Calculated properties

| Crystal | Space group | System | Method | Remark | Result |
|---|---|---|---|---|---|
| monoclinic ordered ZnSe₀.₅Te₀.₅ | Cm | - | MACE-MPA-0 (machine-learned potential) | - | mean atomic volume 26.7 Å³ per atom |
| Hf2Zr3N5 | R-3m | +1% uniaxial strain along [010] | DFT (PBE) | - | mean density of states in a window of roughly ±0.2 eV centred on EF 0.327 states/eV per atom; E(ε) − E(0) 1.286 meV/atom; applied uniaxial stress (σ > 0 for tension) 3.580 GPa |
| cubic intermetallic ZrZn₂ | Fd3̄m | at the lattice parameters of TaZn₂ | optB88-vdW | - | electronic DOS g(EF) 1.352 states/eV per atom |
| wurtzite aluminium nitride | P6₃mc | under uniaxial strain of -1.5% in the [112̄0] direction | DFT (r2SCAN) | doubtful: it includes the strain energy of another functional's geometry | E(ε) − E(0) 0.118 meV/atom |